{"compound": "CaAlGeH", "space_group": "P3m1", "method": "an optimally tuned hybrid (PBE-based)", "tuned percentage of short-range HF exchange [%]": 17.6, "quadratic spread of the Wannier function used to tune the functional [Å²]": 4.69}
{"compound": "monoclinic Na₃(SH)(SeH)₂", "space_group": "Cm", "method": "r²SCAN+rVV10", "mass density [g cm⁻³]": 2.67, "E_hull (compound itself excluded from the hull) [meV atom⁻¹]": 3, "cohesive energy per atom [eV atom⁻¹]": 2.84}